formula & symmetry & functional & remark & computed VBM–CBM gap [eV] & expt. \\
\hline
Dy4HfMo3O14 & R-3, No. 148 & r2SCAN+U & 4f levels left out & 1.36 & - \\
Gd3ScO & Pm-3m, No. 221 & DFT-r2SCAN & - & 0.00 & - \\
TmCuZnS3 & P-1 & DFT-HSE06 & 4f levels left out & 2.91 & - \\
BiSn2O6 & P42/mnm & r2SCAN+rVV10 & - & 0.00 & - \\
Ni2In-type calcium fluoride & - & an optimally tuned hybrid & - & 11.22 & CaF2 (fluorite, Fm-3m): band gap 12.11 eV (298 K) \\
lithium calcium phosphate & P63, No. 173 & DD-r2SCANH & - & 9.47 & - \\
RbCu2PSe4 & P3121, No. 152 & DFT-HSE06 & - & 1.98 & - \\
CsTaF6 & R-3 & DFT-HSE06 & - & 8.63 & - \\
Gd3O3N & R3m, No. 160 & DFT-HSE06 & - & 3.96 & - \\
CaTi3O7 & C2/c & r2SCANh & - & 3.92 & - \\
Ca3Al2Ge3O12 & C2, No. 5 & DFT-HSE06 & - & 5.15 & Ca3Al2Ge3O12 (garnet, Ia-3d): optical gap 6.0 eV (approximate, absorption edge near 210 nm, diffuse reflectance) \\
ZnGa10Al2As2Se13 & Cm, No. 8 & DD-r2SCANH with spin-orbit coupling & - & 1.72 & - \\
BaAgScTe3 & Cmcm, No. 63 & DFT-HSE06 & - & 1.09 & - \\
Zn2Be3Si5N10 & Pna21, No. 33 & DFT-HSE06 & - & 6.29 & - \\
Zn2BeO3 & Imm2 & DFT-HSE06 & - & 3.57 & - \\
PdIn2GeS4 & P1, No. 1 & DFT-HSE06 & - & 1.60 & - \\